gas-phase dissociative ionization e⁻ + AlMe2(CH2tBu) → AlMe(CH2tBu) + CH3⁺ + 2 e⁻ by CCSD(T)//ωB97X-D3(BJ) (remark: not checked against measurements) => thermochemical threshold energy at 0 K 13.33 eV
the gas-phase dissociative electron attachment e⁻ + CrCp(NH2) → Cr(NH2) + Cp⁻ by CCSD(T)//ωB97X-D3(BJ) (remark: not checked against measurements) => thermochemical threshold energy at 0 K 2.00 eV
appearance of F⁺ from gaseous TeF6 under electron impact (co-products: TeF5 + 2 e⁻) by CCSD(T)//ωB97X-D3(BJ) (remark: not checked against measurements) => thermochemical threshold energy at 0 K 21.89 eV
gas-phase dissociative ionization e⁻ + SiMe3(nBu) → SiMe3⁺ + nBu + 2 e⁻ by CCSD(T)//ωB97X-D3(BJ) (remark: not checked against measurements) => thermochemical threshold energy at 0 K 10.09 eV
gas-phase dissociative ionization e⁻ + Sb(SMe)3 → Sb(SMe)2 + SMe⁺ (rearranged) + 2 e⁻ by CCSD(T)//ωB97X-D3(BJ) (remark: not checked against measurements) => thermochemical threshold energy at 0 K 10.32 eV
gas-phase dissociative ionization e⁻ + La(NEtMe)2(OH) → La(NEtMe)2 + OH⁺ + 2 e⁻ by PBE0-D3(BJ)//ωB97X-D3(BJ) (remark: not checked against measurements) => thermochemical threshold energy at 0 K 18.02 eV
gas-phase dipolar dissociation e⁻ + GeF4(PH3) → GeF4⁻ + PH3⁺ + e⁻ by CCSD(T)//ωB97X-D3(BJ) (remark: not checked against measurements) => thermochemical threshold energy at 0 K 8.58 eV
gas-phase dissociative electron attachment e⁻ + SeH(NEt2) → Se(NEt2)⁻ + H by CCSD(T)//ωB97X-D3(BJ) (remark: not checked against measurements) => thermochemical threshold energy at 0 K 1.17 eV
gas-phase dissociative electron attachment e⁻ + NbCl5(NMe3) → NbCl4(NMe3) + Cl⁻ by r2SCAN-D4//ωB97X-D3(BJ) (remark: not checked against measurements) => thermochemical threshold energy at 0 K -0.59 eV
gas-phase dissociative ionization e⁻ + LaCp2(SiH3) → LaCp2⁺ + SiH3 + 2 e⁻ by r2SCAN-D4//ωB97X-D3(BJ) (remark: not checked against measurements) => thermochemical threshold energy at 0 K 7.09 eV
gas-phase dissociative ionization e⁻ + AsMe2(OiPr) → AsMe2⁺ + OiPr + 2 e⁻ by ωB97M-V//ωB97X-D3(BJ) (remark: not checked against measurements) => thermochemical threshold energy at 0 K 10.87 eV
gas-phase dissociative electron attachment e⁻ + TeMe(NiPr2) → Te(NiPr2)⁻ + CH3 by B2GP-PLYP-D3(BJ)//ωB97X-D3(BJ) (remark: not checked against measurements) => thermochemical threshold energy at 0 K 0.52 eV
gas-phase dissociative ionization e⁻ + Co(NH2)(iPr-amd) → Co(NH2) + iPr-amd⁺ (rearranged) + 2 e⁻, iPr-amd: N,N'-diisopropylacetamidinato by B2GP-PLYP-D3(BJ)//ωB97X-D3(BJ) (remark: not checked against measurements) => thermochemical threshold energy at 0 K 9.76 eV
gas-phase dissociative ionization e⁻ + Ti(GeH3)(NMe2)3 → Ti(GeH3)(NMe2)2⁺ + NMe2 + 2 e⁻ by PBE0-D3(BJ)//ωB97X-D3(BJ) (remark: not checked against measurements; a ground state's spin is unsure) => thermochemical threshold energy at 0 K 9.80 eV
gas-phase ion-pair formation e⁻ + PtCpMe3 → PtMe3⁺ + Cp⁻ + e⁻ by B2GP-PLYP-D3(BJ)//ωB97X-D3(BJ) (remark: not checked against measurements) => thermochemical threshold energy at 0 K 8.05 eV
the gas-phase dissociative electron attachment e⁻ + CF3CHFCF3 → CF3CHF + CF3⁻, parent molecule: 1,1,1,2,3,3,3-heptafluoropropane by CCSD(T)//ωB97X-D3(BJ) (remark: not checked against measurements) => thermochemical threshold energy at 0 K 2.25 eV
gas-phase dissociative electron attachment e⁻ + PCl2(hmds) → PCl(hmds)⁻ + Cl, hmds: bis(trimethylsilyl)amido by PBE0-D3(BJ)//ωB97X-D3(BJ) (remark: not checked against measurements) => thermochemical threshold energy at 0 K 2.12 eV
gas-phase dissociative ionization e⁻ + Mo(CO)5(NMe3) → Mo(CO)4(NMe3) + CO⁺ + 2 e⁻ by ωB97M-V//ωB97X-D3(BJ) (remark: not checked against measurements) => thermochemical threshold energy at 0 K 15.63 eV
gas-phase ion-pair formation e⁻ + Mg(EtCp)(OH) → Mg(EtCp)⁺ + OH⁻ + e⁻ by PBE0-D3(BJ)//ωB97X-D3(BJ) (remark: not checked against measurements) => thermochemical threshold energy at 0 K 9.31 eV
gas-phase dissociative ionization e⁻ + Ru(CO)3(NCMe) → Ru(CO)2(NCMe)⁺ (rearranged) + CO + 2 e⁻, NCMe: acetonitrile by r2SCAN-D4//ωB97X-D3(BJ) (remark: not checked against measurements) => thermochemical threshold energy at 0 K 8.41 eV
gas-phase dissociative electron attachment e⁻ + Ge(hmds)2 → Ge(hmds) + hmds⁻, hmds: bis(trimethylsilyl)amido by B2GP-PLYP-D3(BJ)//ωB97X-D3(BJ) (remark: not checked against measurements) => thermochemical threshold energy at 0 K 1.09 eV
gas-phase dissociative ionization e⁻ + TiCl3(hmds) → TiCl2(hmds) + Cl⁺ + 2 e⁻, hmds: bis(trimethylsilyl)amido by PBE0-D3(BJ)//ωB97X-D3(BJ) (remark: not checked against measurements) => thermochemical threshold energy at 0 K 16.87 eV
gas-phase dissociative electron attachment e⁻ + MoCl5(OSiMe3) → MoCl5⁻ + OSiMe3 by ωB97M-V//ωB97X-D3(BJ) (remark: not checked against measurements; far from the other functionals) => thermochemical threshold energy at 0 K -2.09 eV
gas-phase dissociative ionization e⁻ + GaH2(SMe) → GaH2 + SMe⁺ (rearranged) + 2 e⁻ by r2SCAN-D4//ωB97X-D3(BJ) (remark: not checked against measurements) => thermochemical threshold energy at 0 K 11.45 eV
the gas-phase dissociative ionization e⁻ + BMe2(SiMe3) → BMe(SiMe3)⁺ + CH3 + 2 e⁻ by PBE0-D3(BJ)//ωB97X-D3(BJ) (remark: not checked against measurements) => thermochemical threshold energy at 0 K 10.15 eV
gas-phase dissociative ionization e⁻ + Zr(NHMe)(NMe2)3 → Zr(NMe2)3 + NHMe⁺ (rearranged) + 2 e⁻ by B2GP-PLYP-D3(BJ)//ωB97X-D3(BJ) (remark: not checked against measurements) => thermochemical threshold energy at 0 K 9.99 eV
gas-phase dissociative electron attachment e⁻ + NbO(OH)(OiPr)2 → NbO(OH)(OiPr)⁻ + OiPr by B2GP-PLYP-D3(BJ)//ωB97X-D3(BJ) (remark: not checked against measurements) => thermochemical threshold energy at 0 K 3.98 eV
gas-phase dissociative ionization e⁻ + SiF3(StBu) → SiF3⁺ + StBu + 2 e⁻ by CCSD(T)//ωB97X-D3(BJ) (remark: not checked against measurements) => thermochemical threshold energy at 0 K 13.17 eV
gas-phase dissociative ionization e⁻ + InH2(SMe) → InH2 + SMe⁺ (rearranged) + 2 e⁻ by B2GP-PLYP-D3(BJ)//ωB97X-D3(BJ) (remark: not checked against measurements) => thermochemical threshold energy at 0 K 11.03 eV
gas-phase dissociative ionization e⁻ + HfMe(NMe2) → HfMe + NMe2⁺ (rearranged) + 2 e⁻ by r2SCAN-D4//ωB97X-D3(BJ) (remark: not checked against measurements; the spin-orbit correction may lower a closed shell slightly too much) => thermochemical threshold energy at 0 K 9.89 eV
gas-phase dissociative ionization e⁻ + GaMe2(SiMe3) → GaMe(SiMe3)⁺ + CH3 + 2 e⁻ by CCSD(T)//ωB97X-D3(BJ) (remark: not checked against measurements) => thermochemical threshold energy at 0 K 8.65 eV
the gas-phase dissociative ionization e⁻ + PdMe2(PMe3) → PdMe2⁺ + PMe3 + 2 e⁻ by B2GP-PLYP-D3(BJ)//ωB97X-D3(BJ) (remark: not checked against measurements) => thermochemical threshold energy at 0 K 9.67 eV